When the reaction of ZrCl4 with SiH2Cl2 to form Zr(SiHCl2)Cl3 and HCl in the gas phase is calculated with ωB97X-D3(BJ), the first reactant's reacting Zr–Cl bond length is 2.31 angstrom, the Mayer bond order of the first reactant's reacting zirconium–chlorine bond is 1.12, the Zr partial charge in the first reactant (Hirshfeld scheme) is 0.63 e, the length of the reacting H–Si bond in the second reactant is 1.47 angstrom and the Mayer bond order in reactant 2 of the H–Si bond involved in the reaction is 0.94. When an isolated slab with 6 metal-atom layers built from bulk ferroelectric Pca21 ZrO2 in the (100) orientation (top and bottom surfaces each with 2 NH replacing oxygen per 26 Å² cell, polar direction c) is calculated with HSE06 on r²SCAN+rVV10 geometries (remark: this method missed its lab check; sensitive to the arrangement of H; the k-mesh can miss a band edge), the IP (bulk VBM, average of both sides) is 6.58 eV. When a substitutional niobium dopant in diamond cubic silicon (space group Fd-3m) (overall spin moment 0 μB when the defect charge is +1, 1 μB when it is 0) is calculated with HSE06 (remark: one vibration describes it poorly; such barriers missed their lab check, and real ones can be far lower), the classical thermal barrier for hole capture from the 1D configuration-coordinate model, starting charge state 0 is 1.95 eV and the Marcus hole-capture barrier, q = 0 is 0.00 eV. We ran r²SCAN-D4//ωB97X-D3(BJ) on dissociative electron attachment to gas-phase BBr2(SH) forming SH⁻ and BBr2 (remark: not checked against measurements) and found that its thermochemical onset at 0 K is 2.05 eV. When the carbon-oxygen pair (C_N–O_N) in β-silicon nitride (most favourable atomic arrangement for each defect charge) is calculated with HSE06 (remark: the pair may not be bound; its two charges lie on unlike sites or axes; not checked against measurements), the (2+/1+) CTL above the VBM is 0.65 eV, the pressure coefficient of the (+2/+1) transition level relative to the valence band maximum is 13 meV/GPa and the pressure coefficient of the (+2/+1) transition level relative to the conduction band, as depth below the CBM is 1 meV/GPa. When the reaction Si-O + NH3 → Si-NH2 + H-O of one molecule with one Si-O bond in amorphous SiO2 with one OH group to six Si (modelled as Si36O75H6) (at one 1.64 Å bond picked for a low transition state, with the attacked Si bonded to 4 O, and the leaving O to 2 Si at an angle of 120° to the bond) is calculated with transition-state theory on r²SCAN+rVV10 (remark: not checked against measurements; the glass is a bond-switching model; no tunnelling or back reaction), the log₁₀ A (pre-exponential factor A in s⁻¹, with zero-point correction, 25 °C) is 14.0, the log₁₀ k (k in s⁻¹, from the reactant complex, 400 °C) is 6.6, the reaction rate per bond at 400 °C in equilibrium with a gas reservoir at 1 bar (log10 of the value in s⁻¹) is 1.8, the log₁₀ A (pre-exponential factor A in s⁻¹, with zero-point correction, 400 °C) is 13.3, the log₁₀ k (k in s⁻¹, from the reactant complex, 900 °C) is 9.3 and the reaction rate per bond at 900 °C in equilibrium with a gas reservoir at 1 bar (log10 of the value in s⁻¹) is 3.1. When the boron-fluorine pair (B_C–F_C) in 4H-silicon carbide (space group P6_3mc) (4H polytype, charge +1, spin 1/2, on the quasi-cubic site of C and the quasi-cubic site of C, about C1 symmetry, nucleus: Si with 4 C at 1.87 to 1.90 Å, 3.12 Å from the atom with the most spin) is calculated with r²SCAN on HSE06 geometries (remark: this charge is never the stable one; the isotropic part lacks core polarization), the A_iso(²⁹Si) is -91.7 MHz and the A_dip(²⁹Si) (A∥ = A_iso + 2A_dip) is -1.13 MHz. When an O atom (bonded to 1 In, 1 Ga and 1 Zn; 3.40 Å from the defect) at an O vacancy holding one H (charge -1; as H on metal; the missing O was bonded to 3 In and 1 Zn; nearest metals Zn at 1.5 Å, Zn at 1.7 Å, Zn at 1.8 Å, Zn at 2.4 Å and Zn at 3.2 Å) in amorphous InGaZnO4 is calculated with HSE06 on r²SCAN geometries (remark: such values missed their lab check; a learned potential made the glass; metals trap two of the electrons, and in HSE06 such forms are almost never as stable as charge +1; includes a lasting rearrangement of the glass), the oxygen-17 quadrupolar coupling C_Q is 4.77 MHz. We ran B2GP-PLYP-D3(BJ)//ωB97X-D3(BJ) on the gas-phase dissociative ionization e⁻ + InMeEt → InEt⁺ + CH3 + 2 e⁻ (remark: not checked against measurements) and found that its thermochemical onset at 0 K is 7.93 eV. When the reaction RuCp2 → Ru(C5H5)* + C5H5* (RuCp2 = bis(cyclopentadienyl)ruthenium) on native cobalt oxide, modelled as wurtzite CoO(0001) with 5.7 bridging OH/nm² (10 Pa gas pressure, 1.40 nm² cell) is calculated with transition-state theory on HSE06-D3(BJ)//r²SCAN+rVV10 (remark: r2SCAN+rVV10 missed its lab check on sticking probabilities; a lower path may exist; the product can fall back, so it assumes a further step that takes 1 s; the saddle covers only part of the step; with estimated vibrations), the log10 of the site-normalized net reaction rate in s⁻¹ at 150 °C, with competing channels neglected is -22.6, the log10 of the site-normalized net reaction rate in s⁻¹ at 250 °C, with competing channels neglected is -20.8, the log10 of the site-normalized net reaction rate in s⁻¹ at 350 °C, with competing channels neglected is -19.6 and the log10 of the site-normalized net reaction rate in s⁻¹ at 450 °C, with competing channels neglected is -18.7. We ran ωB97M-V//ωB97X-D3(BJ) on the dissociation of ClO3F into ClO2F and O in the gas phase (remark: not checked against measurements) and found that its bond strength (BDE, 0 K) is 2.13 eV. We ran HSE06 on r²SCAN geometries on an O atom (bonded to 4 In at 2.13 to 2.19 Å) in non-crystalline In–Ga–Zn oxide with [In]:[Ga]:[Zn] = 3:1:1 (melt-quench model no. 1, without defects) (remark: such values missed their lab check; a learned potential made the glass) and found that its oxygen-17 quadrupolar coupling C_Q is 2.43 MHz. When the reaction Si2H6* → 2 SiH3* on Ni/Si-terminated NiSi(111) precovered with 2.6 Si per nm² (in-plane cell area 1.16 nm²) is calculated with harmonic transition-state theory on r²SCAN+rVV10//rev-vdW-DF2 (remark: the same calculation in rev-vdW-DF2 missed its lab check on clean surfaces' barriers), the log10(kf/s⁻¹) at 200 °C is 4.1, the log10(kf/s⁻¹) at 300 °C is 5.2, the log10(kf/s⁻¹) at 400 °C is 5.9, the common logarithm of the rate constant of the back reaction in s⁻¹ per site, at 300 °C and unit coverages is -4.5 and the base-10 logarithm of the reactive sticking coefficient at 300 °C is -6.9. When the elementary step CHCC* → CCC* + H* at the Al/Co-terminated (110) surface of CoAl is calculated with harmonic transition-state theory on r²SCAN+rVV10//rev-vdW-DF2 (remark: the same calculation in rev-vdW-DF2 missed its lab check on barriers; the energy of spin polarization is rev-vdW-DF2's; the program warned about an electronic state; the slab's lower magnetic state isn't used), the log10(kf/s⁻¹) at 200 °C is 6.8, the log10(kf/s⁻¹) at 300 °C is 7.9, the log10(kf/s⁻¹) at 400 °C is 8.7 and the common logarithm of the rate constant of the back reaction in s⁻¹ per site, at 300 °C and unit coverages is 5.0. We ran HSE06 on r²SCAN+rVV10 geometries on a 4-layer stack of H-MoTe2 in AbA BcB AbA BaB stacking (sites labeled bottom to top, uppercase for anions and lowercase for cations) (remark: not checked against measurements) and found that its calculated VBM–CBM gap is 1.34 eV. We ran r²SCAN on ruthenium at the Σ3 (111)[1-10] symmetric tilt grain boundary in fcc copper (one impurity atom per 0.66 nm²) (remark: not checked against measurements) and found that its segregation energy to the free surface, referenced to a substitutional solute in bulk Cu, most favourable site on either fracture surface (negative favours segregation) is 0.14 eV.